## amorphous In-Ga-Zn-O (In:Ga:Zn = 5:1:6), O atom (neighbours Ga at 1.87 Å (which has 3 O), Zn at 2.00 Å (4 O), In at 2.22 Å (6 O); 2.89 Å from the defect) at an O vacancy (charge +1; the missing O was bonded to 1 In, 1 Ga and 1 Zn; nearest metals Ga at 1.8 Å, Zn at 2.1 Å, In at 2.4 Å, Zn at 3.3 Å and Zn at 3.8 Å)
LAK on r2SCAN geometries results
remark: not checked against measurements; a learned potential made the glass; it may ionize in a larger cell; this form is never the stable one in HSE06
isotropic ¹⁷O hyperfine coupling: -66.2 MHz
principal ¹⁷O hyperfine value (smallest in size): -55.7 MHz
principal ¹⁷O hyperfine value (middle in size): -56.1 MHz
principal ¹⁷O hyperfine value (largest in size): -86.7 MHz

## HfO<sub>2</sub>, tetragonal, S.G. P42/nmc, 6.25% of cation sites occupied by Ti, in-plane cell vectors of the polar phase's (001) plane scaled by -1% biaxial strain, own orientation of lowest energy, one special quasi-random Hf<sub>30</sub>Ti<sub>2</sub>O<sub>64</sub> cell
r2SCAN+rVV10 results
remark: the tetragonal cell is distorted, and is tetragonal only on average
mean Bader charge of Ti: 2.36 e
mean Bader charge of Hf: 2.73 e
mean Bader charge of O: -1.35 e

## H-covered Si(110) surface, apart from the reacting sites, reaction F* + H* → HF(g) (recombinative desorption) at two bonded surface atoms (Ge-F and Ge-H), 1.25 nm² supercell
transition-state theory on r2SCAN+rVV10 results
remark: this method missed its lab check on barriers
log10 of the rate constant of crossing the barrier in s⁻¹ (400 °C): -2.3
log10 of the rate constant of crossing the barrier in s⁻¹ (600 °C): 1.3
log10 of the rate constant of crossing the barrier in s⁻¹ (800 °C): 3.5
log10 of the rate constant of crossing the barrier in s⁻¹ (1000 °C): 5.1

## amorphous Si<sub>3</sub>N<sub>4</sub> film surface with NH<sub>2</sub> and NH site densities of 4.3 and 4.3 nm⁻², respectively, (dimethylamino)dimethyl(octyl)silane adsorbed, 2.33 nm² supercell, gas pressure 10 Pa
transition-state theory on optB88-vdW//r2SCAN+rVV10 results
remark: not checked against measurements; one patch of a glass that a learned potential made; the slab has a lower form
log10 of the equilibrium fractional coverage by the intact molecule, ignoring reactions (250 °C): -4.1

## amorphous MoO<sub>3</sub> slab with a surface OH density of 4.1 per nm², modeling the native oxide on molybdenum, bis(acetylacetonato)dioxomolybdenum adsorbed, surface cell area 1.46 nm²
transition-state theory on optB88-vdW//r2SCAN+rVV10 results
remark: not checked against measurements; one patch of a glass that a learned potential made
Arrhenius activation energy of molecular desorption (250 °C): 1.85 eV
log10 of the rate constant of molecular desorption in s⁻¹ (150 °C): -2.9
log10 of the rate constant of molecular desorption in s⁻¹ (250 °C): 1.3
log10 of the rate constant of molecular desorption in s⁻¹ (350 °C): 4.2
log10 of the rate constant of molecular desorption in s⁻¹ (450 °C): 6.2

## LiAl (Fd-3m), randomly placed Al atoms on Li sites, 6.2 per 100 lattice sites, or 12% of the Li sites
r2SCAN on PBEsol geometries results
remark: a cell changed shape, which a film might not allow
rough share of the projected density of states at the Fermi level (on Li): 29 %
rough share of the projected density of states at the Fermi level (on Al): 71 %

## (111)-oriented polar orthorhombic Hf<sub>0.5</sub>Zr<sub>0.5</sub>O<sub>2</sub> (space group Pca2_1) between short-circuited (0001)-oriented ruthenium electrodes, 6 cation planes thick, ordered alloy, hcp Ru strained to fit the film, abrupt single-domain model, polarization counted from cubic fluorite, with Si in place of all the outermost cations at its top interface
PBEsol on r2SCAN+rVV10 geometries results
remark: not checked against measurements
difference between the polarities in the two interfaces' mean electron barrier (polarized up minus down): 0.25 eV
energy difference between the polarities (polarized up minus down): -0.08 J/m²

## methylated amorphous SiO2 (a model of SiOCH), with 2.8 Si-CH3 and 1.4 OH per nm², bis(ethylcyclopentadienyl)ruthenium adsorbed on a full inhibitor layer of pivalic acid (bound by tBuCOOH + OH* → C5H9O2* + H2O; 0.7 per nm²), 1.45 nm² cell
transition-state theory on rev-vdW-DF2//r2SCAN+rVV10 results
remark: not checked against measurements; one patch of a glass that a learned potential made; the slab may have a lower form; with estimated vibrations
Arrhenius activation energy of molecular desorption (250 °C): 0.57 eV
log10 of the rate constant of molecular desorption in s⁻¹ (150 °C): 11.4
log10 of the rate constant of molecular desorption in s⁻¹ (250 °C): 12.7

## SiGe (F-43m) with Sb on 1.56% of the Si sites (3.7×10²⁰ cm⁻³), ordered alloy, periodic array of neutral dopants, at the undoped r2SCAN lattice, no spin-orbit coupling
LAK on r2SCAN geometries results
remark: not checked against measurements
shift of the valence band edge on doping (aligned at the host's cores): -0.020 eV
spectral weight kept by the valence band edge: 100 %
share of the valence band edge on Sb: 1.2 %
shift of the conduction band edge on doping (aligned at the host's cores): -0.034 eV
spectral weight kept by the conduction band edge: 99 %
share of the conduction band edge on Sb: 3.0 %

## gaseous SnH2(vinyl), name: dihydrido(vinyl)tin
binary-encounter-Bethe (BEB) theory on Hartree-Fock orbitals with an ωB97M-V threshold results
remark: not checked against measurements
total electron-impact ionization cross section at 8 eV: 0.0488 Å²
total electron-impact ionization cross section at 10 eV: 0.445 Å²
total electron-impact ionization cross section at 12 eV: 1.03 Å²
total electron-impact ionization cross section at 15 eV: 2.50 Å²
total electron-impact ionization cross section at 20 eV: 4.80 Å²
total electron-impact ionization cross section at 30 eV: 7.81 Å²

## 4H-SiC (P63mc), Cu on Si's site, 4H polytype, charge +1, spin 1, on the hexagonal site of Si, about C1 symmetry, nucleus: Si with 4 C at 1.88 to 1.89 Å, 1.88 Å from the atom with the most spin
DD-PBE0 on HSE06 geometries results
remark: the isotropic part lacks core polarization
isotropic ²⁹Si hyperfine coupling a: 9.00 MHz
axial ²⁹Si hyperfine coupling b (A∥ = a + 2b): -0.32 MHz

## the aqueous equilibrium [IrCl2(H2O)4]⁺ + Cl⁻ ⇌ [IrCl3(H2O)3] + H2O
LC-ωPBE-D3(BJ)/SMD//B3LYP-D4 with no outer waters results
remark: the same calculation in ωB97M-V/SMD missed its lab check; the method's mean absolute error on like measurements is 8.8 log units
log10 of the binding constant at 25 °C: 12.5

## amorphous InGaZnO4 (cooled at 3 K/ps), Zn atom (bonded to 4 O; 2.65 Å from the defect) at interstitial H (charge +1; as a hydroxyl; nearest metals Ga at 2.4 Å, In at 2.6 Å, Zn at 2.7 Å, Zn at 2.7 Å and Ga at 2.9 Å)
HSE06 on r2SCAN geometries results
remark: such values missed their lab check; a learned potential made the glass
quadrupole coupling C_Q of ⁶⁷Zn: -15.3 MHz

## 3R-MoS2 (R3m), H on S's site, on the 3a site with 3 Mo neighbours at a mean 2.40 Å
DD-RSH-CAM results
remark: this method missed its lab check
transition level above valence band (+1/0): 0.12 eV
transition level below conduction band (+1/0): 1.26 eV
transition level above valence band (0/-1): 0.60 eV
transition level below conduction band (0/-1): 0.78 eV

## wurtzite Al<sub>0.67</sub>Sc<sub>0.33</sub>N alloyed with Ga at 16.7% of the cation sites, (0001) thin film, in-plane biaxial strain -3%, one Al<sub>24</sub>Sc<sub>16</sub>Ga<sub>8</sub>N<sub>48</sub> quasirandom supercell, homogeneous ferroelectric switching along the path through the planar h-BN-like configuration
PBEsol results
spontaneous polarization (half the charge switched along c): 129.9 μC/cm²

## bare CoSi2(111), ending in a Si-Co-Si trilayer, surface Si atom (bonded to 4 Co and 2 Si, and to Zr of the adsorbate; 1.5 Å below the adsorbate-free surface's top heavy atom) beside reacted ZrCl4 (split into Cl3Zr (on Co and Si) and Cl (on Co and Si)), coverage 0.91 per nm²
r2SCAN ΔSCF on r2SCAN+rVV10 geometries results
remark: its lab check passed, but had no case like this; other products may be lower
core-level Si 2p3/2 binding energy (from the Fermi level, calibrated to one measured line): 99.34 eV
core-level Si 2p3/2 binding-energy shift (relative to the substrate's own line): -0.05 eV
initial-state part of the Si 2p3/2 shift (relative to the substrate's own line): 0.02 eV
final-state (screening) part of the Si 2p3/2 shift (relative to the substrate's own line): -0.07 eV